Simulation summary

Crystal; System; Theory; Remark; NQCC C_Q for ¹⁷O [MHz]
low-density amorphous InGaZnO4 (5.24 g/cm³); O atom (bonded to 1 Ga and 2 Zn at 1.81 to 1.95 Å), pristine, quenched model 6; r2SCAN with semicore states; "such values missed their lab check; a learned potential made the glass; the sign means little, as η is near 1"; 4.08